Simulation summary

- pristine (010) facet of Pnma NiSi (smallest lattice constant b), surface Ni atom (bonded to 4 Si, and to Cl of the adsorbate; 0.2 Å above the adsorbate-free surface's top heavy atom; one of 2 alike) beside intact adsorbed GeCl4, adsorbate coverage of 0.89 per nm²: r2SCAN ΔSCF on r2SCAN+rVV10 geometries (remark: its lab check passed, but had no case like this; the thin slab distorts; the surface is metastable, as it has a lower form; partly dissociated, with a bond stretched by over 18%; its calibration, in a metal, may not carry over; at best metastable, as a reacted form is lower) Ni 2p3/2 BE (vs. EF, one-point calibration to experiment) 852.88 eV